mBJ run on AlNO8SiY4 (P2_1/c), N-site C, substituted fraction x = 1/4 finished: cell spin magnetic moment = 1 Bohr magnetons, max. atomic spin moment ms = 0.370 Bohr magnetons
DFT-LDA run on Al3Ge2PtY3 (P-62m) finished: electronic density of states near the Fermi level (within about 0.2 eV) = 0.440 states/eV per atom